Calculated properties

## Hg4CdSe2Te3 (space group R3m), on the lattice of Hg4ZnSe2Te3
r2SCAN results
computed band gap: 0.00 eV

## cadmium bismuth sulfide CdBi2S4 (space group R-3m, #166)
HSE06+D3 results
computed band gap: 1.65 eV